Simulation summary

AlP(110)/Ba2SnO4(001) junction by r2SCAN+rVV10 -> work of separation 0.632 J/m², shortest distance across 1.71 Å, interface dipole 2.27 eV
Mo(110)/ScTaO4(110) junction, lattice match 3 by r2SCAN+rVV10 (remark: this method failed a lab check: work of separation) -> work of separation 1.43 J/m²
Fd-3m MgAl2O4(110) on Cmc21 Sr2Nb2O7(010) by r2SCAN+rVV10 -> work of separation 1.23 J/m², shortest distance across 1.86 Å, interface dipole 0.928 eV
cubic GeTe(100)/PdSe2(001) junction by r2SCAN+rVV10 -> work of separation 0.526 J/m², shortest distance across 2.96 Å, interface dipole -0.533 eV
cubic LaAlO3(110)/PtO2(010) junction, lattice match 2 by r2SCAN+rVV10 -> work of separation 2.94 J/m², shortest distance across 1.89 Å, interface dipole -2.47 eV
ZnAs(100)/TaON(100) junction by r2SCAN+rVV10 -> work of separation 1.03 J/m², shortest distance across 2.02 Å, interface dipole -0.0876 eV
Pm-3m MgAg(100) on Pnma Ca2SiO4(100) by r2SCAN+rVV10 (remark: this method failed a lab check: work of separation) -> work of separation 0.871 J/m²
MgIn2S4(100)/BaSb2O6(10-11) junction, lattice match 2 by r2SCAN+rVV10 -> work of separation 0.783 J/m², shortest distance across 1.88 Å, interface dipole 1.44 eV
Na(110)/WN(10-10) junction by r2SCAN+rVV10 -> work of separation 1.32 J/m², shortest distance across 2.30 Å, contact potential -2.12 eV
cubic ZnS(100)/LiCl(100) junction by r2SCAN+rVV10 -> work of separation 0.303 J/m², shortest distance across 2.49 Å, interface dipole 1.17 eV
Au(100)/PtP2(100) junction by r2SCAN+rVV10 (remark: this method failed a lab check: work of separation) -> work of separation 2.35 J/m²
Cmce CoGe2(201) on Pm-3m PrMg(110) by r2SCAN+rVV10 -> work of separation 2.60 J/m², shortest distance across 2.62 Å, contact potential 1.34 eV
P-6m2 GaSe(0001) on P4mm PbTiO3(100) by r2SCAN+rVV10 -> work of separation 0.344 J/m², shortest distance across 3.11 Å, interface dipole -0.238 eV
ScTaO4(010)/BeO(10-10) junction by r2SCAN+rVV10 -> work of separation 0.957 J/m², shortest distance across 1.73 Å, interface dipole -1.02 eV
Cmc21 BaMgF4(010) on F-43m AlAs(110) by r2SCAN+rVV10 -> work of separation 0.864 J/m², shortest distance across 1.89 Å, interface dipole -1.83 eV
PdSe(001)/Cu3TaTe4(100) junction by r2SCAN+rVV10 -> work of separation 0.983 J/m², shortest distance across 2.42 Å, interface dipole 1.30 eV
C2/m Pt3Si(10-1) on Pnnm FeAs2(010) by r2SCAN+rVV10 (remark: this method failed a lab check: work of separation) -> work of separation 1.86 J/m²
Mo(110) on LiNbO3(11−20) by r2SCAN+rVV10 (remark: this method failed a lab check: a work of adhesion's change between two substrates) -> work of separation 2.19 J/m², work of adhesion (at most twice the metal's surface energy) 2.19 J/m², contact angle 111 degrees
Pnma HfSi(110) on R-3m Ti5Al2C3(0001) by r2SCAN+rVV10 -> work of separation 3.52 J/m², shortest distance across 2.58 Å, contact potential -1.01 eV
InGaSb2(100) [zincblende (110)]/ZnAs2(010) junction by r2SCAN+rVV10 -> work of separation 0.543 J/m², shortest distance across 2.59 Å, interface dipole -0.462 eV
K2PtCl4(100)/trigonal La2O3(0001) junction by r2SCAN+rVV10 -> work of separation 0.254 J/m², shortest distance across 2.84 Å, interface dipole -1.23 eV
Cmcm TiSi2(010) on P63/mmc AlTi4N3(0001) by r2SCAN+rVV10 -> work of separation 5.13 J/m², shortest distance across 2.58 Å, contact potential 0.375 eV
BaWO4(001)/CaMg2Sb2(0001) junction by r2SCAN+rVV10 -> work of separation 0.852 J/m², shortest distance across 1.99 Å, interface dipole -0.794 eV
VH2(111)/6H SiC(10-10) junction by r2SCAN+rVV10 (remark: this method failed a lab check: work of separation) -> work of separation 2.66 J/m²
Cu(111)/Nd2O3(0001) junction, lattice match 2 by r2SCAN+rVV10 (remark: this method failed a lab check: work of separation) -> work of separation 1.01 J/m²
P63/mmc V2AlC(0001) on F-43m BN(110) by r2SCAN+rVV10 (remark: this method failed a lab check: work of separation) -> work of separation 3.80 J/m²
Au(110)/BaZnOS(011) junction, lattice match 3 by r2SCAN+rVV10 (remark: this method failed a lab check: work of separation) -> work of separation 1.07 J/m²
CaTiO3(010)/HfS3(001) junction by r2SCAN+rVV10 -> work of separation 0.418 J/m², shortest distance across 2.88 Å, interface dipole 0.590 eV
Sb(0001) on HfSiO4(101) by r2SCAN+rVV10 (remark: this method failed a lab check: a work of adhesion's change between two substrates) -> work of separation 0.460 J/m², work of adhesion (at most twice the metal's surface energy) 0.464 J/m², contact angle 57.0 degrees
KAs(010)/InP(110) junction by r2SCAN+rVV10 -> work of separation 0.500 J/m², shortest distance across 2.78 Å, interface dipole -2.33 eV
SiS2(110)/CuGaO2(11-20) junction by r2SCAN+rVV10 -> work of separation 0.374 J/m², shortest distance across 2.54 Å, interface dipole -0.696 eV
YBO3(100)/BaO2(110) junction by r2SCAN+rVV10 -> work of separation 1.24 J/m², shortest distance across 2.27 Å, interface dipole 1.44 eV